At the hybrid DFT (HSE06) level, the TaNi$_4$Al$_5$(110) surface (#123) (4.0 Å thick film) shows a work function Φ of 4.59 eV.
At the hybrid DFT (HSE06) level, the VRu$_3$(111) surface (#221) (10.8 Å thick film) shows a work function Φ of 4.79 eV.
According to r2SCAN+SOC, the MgRu$_2$Ge$_2$(100) surface (#139) (8.4 Å thick film) has a work function Φ of 4.51 eV.
According to N12, the Sc$_4$RuCo(100) surface (#97) (9.4 Å thick film) has a work function Φ of 2.31 eV.